- Y2N (R-3m, no. 166): DFT-HSE06 (remark: without LO-TO splitting) highest phonon wavenumber at q = 0 (without LO–TO splitting) 382 1/cm
- thallous hexafluorophosphate (R-3m, no. 166), (0001) biaxial strain, ε = +0.8%: DFT-PBEsol average electronic part of the relative permittivity 2.252, isotropically averaged refractive index n(λ → ∞) 1.501, double refraction (ne − no) 0.044, min. optical phonon freq. at Γ (imag. as negative) 25.93 1/cm